| compound | space group | method | σ<sub>abs</sub>/V for a small spherical nanoparticle in water at λ = 400–700 nm [μm²/μm³] | σ<sub>abs</sub>/V for a small spherical nanoparticle in water at λ = 700–1350 nm [μm²/μm³] |
|---|---|---|---|---|
| LaCu<sub>2</sub>AsN | Cmcm, no. 63 | r2SCAN | 13 | 12 |
| AuGeSi | Pmm2, no. 25 | r2SCAN | 13 | 3.6 |
| LaAu<sub>4</sub>Al<sub>4</sub> | P4<sub>2</sub>/nmc, no. 137 | r2SCAN | 16 | 4.4 |
| Zr5NbRu6 | Immm | r2SCAN | 9.5 | 4.6 |
| Ba2Pd3In6 | P-62m | r2SCAN | 25 | 4.3 |
| LaRhSb | I4<sub>1</sub>md, no. 109 | r2SCAN+rVV10 | 19 | 5.1 |
| Pd<sub>3</sub>AuAl<sub>2</sub> | P2<sub>1</sub>/m, no. 11 | r2SCAN | 23 | 3.9 |
| CaAgGa<sub>2</sub>Al<sub>2</sub> | P-3m1, no. 164 | r2SCAN | 12 | 5.1 |
| La<sub>2</sub>IrSn<sub>8</sub> | P4/mmm, no. 123 | r2SCAN | 12 | 2.9 |
| Zr<sub>2</sub>Pd<sub>3</sub>Au<sub>2</sub> | C2/m, no. 12 | r2SCAN | 10 | 4.1 |
| Ti<sub>4</sub>V<sub>2</sub>Al<sub>3</sub>C<sub>3</sub> | C2/c, no. 15 | r2SCAN | 13 | 5.7 |
| Ni<sub>6</sub>Sn<sub>2</sub>Si | P-62m, no. 189 | r2SCAN | 17 | 3.6 |
| Sc<sub>5</sub>Ru<sub>4</sub>Hg | P4/mmm, no. 123 | r2SCAN | 15 | 9.0 |
| TaNbC | P3m1, no. 156 | r2SCAN | 12 | 4.9 |
| Ti<sub>5</sub>Ru<sub>4</sub>Zn | P4/mmm, no. 123 | r2SCAN | 7.6 | 3.2 |
| CaLaIrGe2 | C2/m | r2SCAN | 18 | 7.1 |
| Li15Si4 | I-43d | r2SCAN | 17 | 5.6 |
| La<sub>7</sub>Co<sub>2</sub>Zn<sub>2</sub> | Cmmm, no. 65 | r2SCAN | 17 | 5.5 |
| TaRuAu | I4mm, no. 107 | r2SCAN | 6.3 | 2.6 |
| Sc6Ga2Al | P-62m | r2SCAN | 21 | 5.2 |
| ZrNb2AlB8 | P6/mmm | r2SCAN | 13 | 5.4 |
| Mg<sub>3</sub>Ni<sub>20</sub>P<sub>6</sub> | Fm-3m, no. 225 | r2SCAN | 18 | 4.6 |
| Sr<sub>2</sub>IrPt<sub>3</sub>Ge<sub>4</sub> | P-4m2, no. 115 | r2SCAN | 26 | 5.2 |
| Sc<sub>3</sub>Hf<sub>5</sub>N<sub>8</sub> | R-3m, no. 166 | r2SCAN | 57 | 1.1 |